Compound & Space group & System & Functional & Remark & Result \\
\hline
gaseous In(NH2)3 & - & name: triamidoindium & ωB97X-D3(BJ) & - & Hirshfeld charge of the indium atom 0.70 e; stockholder (Hirshfeld) charge on each amido group -0.23 e \\
single O2 molecule in an interstitial position in low-density (5.53 g/cm³) amorphous InGaZnO4 & - & charge 0, as a triplet O2 molecule, with O bonded to no metal, and O bonded to no metal & r²SCAN & a learned potential made the glass & O–O bond length 1.212 angstrom; highest harmonic LVM wavenumber of the defect in a rigid host 1529 1/cm; average Bader effective charge of the O in question -0.05 e \\
amorphous InGaZnO_x (In/Ga/Zn molar ratio 4/1/1) & - & O atom (bonded to 2 In and 1 Ga; 2.99 Å from the defect) at an O vacancy (charge 0; the missing O was bonded to 4 In; nearest metals In at 1.7 Å, In at 1.9 Å, In at 2.4 Å, In at 2.7 Å and In at 3.5 Å) & HSE06 on r²SCAN geometries & such values missed their lab check; a learned potential made the glass & NQCC C_Q for ¹⁷O 4.85 MHz \\
4H-silicon carbide & P6_3mc & complex formed by interstitial nitrogen and interstitial nitrogen, 4H polytype, charge 0, C1 symmetry, local vibrational mode: the 3rd highest of 5 found about its light atoms & RPBE at r²SCAN's lattice & - & harmonic frequency 1060 1/cm \\
amorphous InGaZnO_x (In/Ga/Zn molar ratio 4/2/3) & - & O atom (bonded to 1 In, 1 Ga and 2 Zn at 1.97 to 2.15 Å), defect-free, quenched sample 2 & r²SCAN & such values missed their lab check; a learned potential made the glass & NQCC C_Q for ¹⁷O 3.93 MHz; asymmetry parameter η of the electric field gradient tensor 0.56 \\
the aqueous cleavage of the Si-N bond of Si(NHSiH3)2(OH)-NHSiH3 (a cluster model of silicon nitride) by HF with HCl & - & 3 further explicit waters, etchant at 1 mol/L, its parts already together, associative path & PBE0-D3(BJ)/SMD//B3LYP-D4 & this method missed its lab check; ωB97M-V's Si-N barriers are far below those from measured etch rates & maximum Gibbs energy rise from the reactants or any minimum to a later transition state at 25 °C 40.3 kJ/mol; log10 of the pseudo-first-order Eyring rate constant per bond in s⁻¹ at 25 °C and 1 mol/L preassociated etchant 5.7 \\
amorphous InZnO_x (In/Zn = 1/3) & - & O atom (bonded to 2 In and 2 Zn; 3.91 Å from the defect) at an O vacancy holding one H (charge +1; as H on metal; the missing O was bonded to 1 In and 3 Zn; nearest metals Zn at 2.0 Å, Zn at 2.0 Å, In at 2.4 Å, Zn at 2.4 Å and Zn at 3.2 Å) & HSE06 on r²SCAN geometries & such values missed their lab check; a learned potential made the glass & NQCC C_Q for ¹⁷O 3.88 MHz \\
amorphous Al2O3 with 7.2 OH per 100 Å² of surface & - & reaction O-H* + MoO2Cl2 → O-MoO2Cl* + HCl at a full inhibitor layer of aniline (bound by aniline + OH* → C6H6N* + H2O; 4.5 per nm²), less one molecule per cell,, 1.11 nm² cell, gas at 10 Pa & transition-state theory on optB88-vdW//r²SCAN+rVV10 & not checked against measurements; from a constrained structure, not a true saddle; one patch of a glass that a learned potential made; the slab has a lower form; with estimated vibrations & Arrhenius activation energy at 400 °C, relative to the adsorbed state 0.62 eV; log10 of the rate constant from the adsorbed state in s⁻¹ at 400 °C 8.5; log10 of the reactive sticking probability at 400 °C -4.6 \\